Simulation summary

cadmium bromide [R-3m], two-dimensional structure, 3 monolayers / optB86b-vdW / calculated smallest direct gap: 2.921 eV
lithium niobite [P63/mmc], Cd incorporated on the Li sublattice, 1 out of 8 / HSE06 / calculated widest gap near the Fermi level: 1.540 eV / calculated gap between filled and empty levels: 0.000 eV
TiCoSi [P-62m], Ag substituting for Co, 1 in 9 / r²SCAN / lattice constant a: 6.017 Å / lattice constant c: 3.708 Å / mean distance from the doped site to its 12 nearest neighbours: 2.714 Å / change in volume per atom: 2.507 %
PdPtRhCr [P4mm], Mn incorporated on the Cr sublattice, 1 out of 8 / PBEsol / lattice constant a: 2.682 Å / lattice constant c: 7.608 Å / mean distance from the doped site to its 12 nearest neighbours: 2.620 Å / change in volume per atom: 0.100 %
Al2AgSc2 [P4/mbm], neutral antisite Ag on the Sc sublattice, supercell size: 30 atoms / LDA / density of states within about 0.4 eV of the Fermi level: 0.702 states/eV per atom
Nb8Fe [Fmmm], (001) surface, 13.6 Å film / PBEsol / work function: 4.65 eV
ZnPt6Sc [P4/mmm], Ag incorporated on the Zn sublattice, 1 out of 4 / r2SCAN+SOC / density of states within about 0.4 eV of the Fermi level: 0.712 states/eV per atom
AlCr3Zn2Se8 [R-3m] / PBEsol+DMFT / largest lasting moment of a d shell in the paramagnet: 3.241 μB / largest instantaneous moment of a d shell: 3.437 μB
Y4Si3GeO14 [P21] / r²SCAN / transverse speed of sound in a polycrystal: 3.873 km/s / elastic Debye temperature: 557.1 K
TaVB4 [P6/mmm], (11-20) surface, 9.1 Å film / PBEsol / work function: 5.01 eV
Nb3S4 [P63/m], Fe incorporated on the Nb sublattice, 1 out of 12 / PBEsol / density of states within about 0.4 eV of the Fermi level: 0.405 states/eV per atom / spin polarisation near the Fermi level: 0.30 % / net spin moment of the cell: 2.085 μB / largest spin moment on one atom: 2.272 μB
RhLaGe [C2/m], (010) surface, t_film = 8.8 Å / PET-MAD-S 1.6 (machine-learned potential) / surface energy: 1.36 J/m²
Ni2HfGe2 [I4/mmm] / HSE12s / density of states within about 0.4 eV of the Fermi level: 0.358 states/eV per atom
GaNbTa [Fmm2] / RPA@r2SCAN / energy of mixing from Nb2Ga and Ta2Ga in the I4/mmm structure: 3.435 meV/atom
ScZr2In3 [Cmmm], (100) surface, 8.8 Å film / HSE06 / density of states within about 0.2 eV of the Fermi level: 0.660 states/eV per atom
Ti5ZnAl2 [C2/m], Cd substituting for Al, 1 in 8 / HSE06 / density of states within about 0.4 eV of the Fermi level: 0.686 states/eV per atom
Ni2Ti13 [P-1] / PET-OMat-S (machine-learned potential) / bulk modulus: 110 GPa
ZrMnSrN3, (110) slab, roughly 9 angstroms thick, using the ordered phase's crystallographic axes / HSE06 (remark: doubtful: this k-mesh is coarse for a metal) / electron affinity: 2.34 eV
Os2YSi2 [I4/mmm], (100) surface, t_film = 4.1 Å / PBEsol / work function: 4.52 eV
ZrTi3C2S2 [P3m1], (11-20) surface, 8.1 Å film / LDA / work function: 3.85 eV
Pt2S2SeTe [Cm], neutral vacant S site (site 2 of 4), 36-atom cell, chemical potentials of the pure elements / HSE06+D3(BJ) (remark: doubtful: it includes the strain energy of another functional's geometry) / defect formation energy: 2.21 eV
Zn5HgSe6 [P1] / HSE06 / calculated widest gap near the Fermi level: 1.719 eV / calculated gap between filled and empty levels: 1.719 eV
V2NbC [Cmcm], (010) surface, t_film = 4.4 Å / r2SCAN+D3(BJ)-ATM / work function: 3.87 eV
ScCaSe2 [P4/mmm] / HSE03 / density of states within about 0.4 eV of the Fermi level: 0.372 states/eV per atom
Ba2SiSe5 [Cm] / HSE06 / calculated widest gap near the Fermi level: 1.900 eV / calculated gap between filled and empty levels: 1.900 eV
AlSc4YN6 [Pm], neutral vacant Sc site (site 2 of 4), supercell size: 24 atoms / r²SCAN / mean outward shift of the defect site's first shell of neighbours: 0.131 Å / largest shift of a host atom: 0.224 Å
Ga4Al3As7 [P1] / r²SCAN / calculated widest gap near the Fermi level: 1.668 eV / calculated gap between filled and empty levels: 1.668 eV
MgV4GaC2 [P-6m2], neutral C vacancy, 32-atom cell, from the pure elements / r²SCAN / defect formation energy: 3.11 eV
WMo2S5Te [Cm] / HSE12s / calculated smallest direct gap: 1.902 eV / hole mass (harmonic mean over directions): 0.787 m_e
Y2Ni2O7 [Fd-3m], neutral O interstitial, 44-atom cell, from the pure elements / BLYP (remark: doubtful: it includes the strain energy of another functional's geometry) / defect formation energy: 2.82 eV
NiCoRu [C2/m], (100) surface, t_film = 5.2 Å / PBEsol / calculated band gap: 0.00 eV
Cu2ScYO2TeSe [Imm2] / MS0 (remark: doubtful: it includes the strain energy of another functional's geometry) / energy of mixing from YScCu2O2Se2 and YScCu2O2Te2 in the P4mm structure: 8.833 meV/atom